Simulation summary

Within MACE-MPA-0 (machine-learned potential), ordered Ta0.5Nb0.5C (P4/mmm, no. 123) is found to have a lowest optical phonon at the zone centre (negative if imaginary) of 139.9 cm⁻¹.